* TlLiGe (F-43m): SCAN theoretical band-gap energy 0.00 eV
* Li8Te3O (Pm-3m): DFT (LDA) theoretical band-gap energy 1.42 eV